Calculated properties

[PBEsol] CuAl2 (I4/mcm), Al-site Ga (remark: not checked against measurements): E_f − E_f,min for Ga sites, Cu-rich limit bounded by zero native defect formation energy = 0.00 eV, E_f − E_f,min for Ga sites, Al-rich limit bounded by zero native defect formation energy = 0.25 eV, ΔEf relative to the most stable Ga site (midpoint chemical potentials) = 0.00 eV